DFT results

HSE predicts that Na<sub>2</sub>O<sub>6</sub>SiTe (space group R3, #146) has a calculated band gap E<sub>g</sub> of 5.3 eV.
HSE predicts that CaMn4Si5O15 (space group P-1) has a calculated band gap E<sub>g</sub> of 4.3 eV.
r²SCAN+rVV10 gives C<sub>3</sub>H<sub>6</sub>Cl<sub>9</sub>N<sub>7</sub>OP<sub>6</sub> (space group P-1, #2) a calculated band gap E<sub>g</sub> of 4.4 eV.
r²SCAN gives the strontium gold phosphide Sr<sub>3</sub>Au<sub>4</sub>P<sub>2</sub> (space group C2/m, #12) a calculated band gap E<sub>g</sub> of 0.0 eV.
r²SCAN gives Ge<sub>2</sub>O<sub>7</sub>SrTi (space group C2, #5) a calculated band gap E<sub>g</sub> of 3.5 eV.
HSE predicts that AgPSe<sub>4</sub>Tl<sub>2</sub> (space group I-4, #82) has a calculated band gap E<sub>g</sub> of 1.8 eV.
r²SCAN+rVV10 gives C<sub>4</sub>H<sub>18</sub>N<sub>2</sub>O<sub>9</sub>P<sub>2</sub>Zn (space group P-1, #2) a calculated band gap E<sub>g</sub> of 5.5 eV.
r²SCAN+rVV10 predicts that the lithium uranium tin sulfide LiUSn<sub>2</sub>S<sub>5</sub> (space group Cmc2<sub>1</sub>, #36) has a calculated band gap E<sub>g</sub> of 0.2 eV.
r²SCAN+U predicts that NaAc4Co3O12 (space group Im-3) has a calculated band gap E<sub>g</sub> of 0.0 eV.
HSE predicts that Y<sub>2</sub>WO<sub>6</sub> (yttrium oxytungstate) (space group P2<sub>1</sub>2<sub>1</sub>2<sub>1</sub>, #19) has a calculated band gap E<sub>g</sub> of 5.0 eV.
r²SCAN predicts that the copper zinc iridium oxide CuZn<sub>2</sub>IrO<sub>6</sub> (space group P2<sub>1</sub>/c, #14) has a calculated band gap E<sub>g</sub> of 0.2 eV.
HSE gives the cesium lithium cerium oxide CsLiCeO<sub>3</sub> (space group Cmcm, #63) a calculated band gap E<sub>g</sub> of 4.2 eV.
r²SCAN+rVV10 gives C14H12CdN6O2S2 (space group P21/c) a calculated band gap E<sub>g</sub> of 2.6 eV.
HSE predicts that MnRhTe (space group F-43m) has a calculated band gap E<sub>g</sub> of 0.0 eV.
HSE predicts that the barium strontium antimonide BaSrSb<sub>4</sub> (space group Pm, #6) has a calculated band gap E<sub>g</sub> of 0.0 eV.
HSE gives Bi12O16F5 (space group P-1) a calculated band gap E<sub>g</sub> of 1.1 eV.
r²SCAN gives Hf11Co4Al9 (space group Cmmm) a calculated band gap E<sub>g</sub> of 0.0 eV.
r²SCAN gives MgMnAl9 (space group P63/mmc) a calculated band gap E<sub>g</sub> of 0.0 eV.
r²SCAN+rVV10 predicts that La<sub>3</sub>TiBi<sub>5</sub> intermetallic (space group P6<sub>3</sub>/mcm, #193) has a calculated band gap E<sub>g</sub> of 0.0 eV.
HSE predicts that As<sub>2</sub>CoO<sub>10</sub>Te<sub>2</sub> (space group P-1, #2) has a calculated band gap E<sub>g</sub> of 3.5 eV.
HSE gives C<sub>16</sub>H<sub>20</sub>O<sub>2</sub> (space group P-1, #2) a calculated band gap E<sub>g</sub> of 3.8 eV.
r²SCAN gives the sodium lithium indium chloride NaLi<sub>2</sub>InCl<sub>6</sub> (space group R3, #146) a calculated band gap E<sub>g</sub> of 4.3 eV.
HSE predicts that SSeSr<sub>2</sub> (space group R-3m, #166) has a calculated band gap E<sub>g</sub> of 3.2 eV.
r²SCAN gives La6RhAu3 (space group P21/c) a calculated band gap E<sub>g</sub> of 0.0 eV.
HSE gives K4HfO4 (space group P-1) a calculated band gap E<sub>g</sub> of 4.4 eV.
HSE predicts that MnF3 (space group Pbam) has a calculated band gap E<sub>g</sub> of 1.8 eV.
r²SCAN predicts that Mg2CoGa3 (space group P63/mmc) has a calculated band gap E<sub>g</sub> of 0.0 eV.
HSE predicts that La<sub>2</sub>MgO<sub>12</sub>Sr<sub>2</sub>Ti<sub>3</sub> (space group P2<sub>1</sub>/c, #14) has a calculated band gap E<sub>g</sub> of 3.3 eV.
HSE gives C<sub>16</sub>H<sub>10</sub>FNOS (space group P-1, #2) a calculated band gap E<sub>g</sub> of 3.2 eV.
HSE gives the sodium lithium nickel oxide Na<sub>2</sub>LiNi<sub>3</sub>O<sub>6</sub> (space group P-1, #2) a calculated band gap E<sub>g</sub> of 2.2 eV.
r²SCAN+U+rVV10 predicts that I<sub>7</sub>SeV<sub>3</sub> (space group P1, #1) has a calculated band gap E<sub>g</sub> of 0.6 eV.
HSE predicts that CrGeKSe<sub>3</sub> (space group P2<sub>1</sub>/m, #11) has a calculated band gap E<sub>g</sub> of 1.1 eV.